Simulation summary

Formula & Symmetry & System & Method & Remark & Result \\
\hline
monoclinic zirconia & - & Zr-site Co, charge +1, spin 2, about C1 symmetry, nucleus: Zr with 7 O at 2.04 to 2.28 Å, 3.15 Å from the atom with the most spin & HSE06 & not checked against measurements; a lower, rearranged state exists; the ground state is unsure & quadrupole coupling eQVzz/h of ⁹¹Zr -26.8 MHz; field-gradient asymmetry η 0.55 \\
HZO (HfZrO$_{4}$) & Pc & vacancy–Ta defect pair (V$_\text{O}$–Ta$_\text{Hf}$), polar orthorhombic phase, Hf and Zr in alternate (001) planes, charge -2, spin 1/2, on the O site with 1 Hf and 2 Zr at a mean 2.11 Å, about C1 symmetry, nucleus: Zr with 6 O at 2.16 to 2.46 Å and 1 Ta at 2.83 Å, 2.83 Å from the atom with the most spin & r2SCAN on HSE06 geometries & not checked against measurements & quadrupole coupling eQVzz/h of ⁹¹Zr -47.3 MHz \\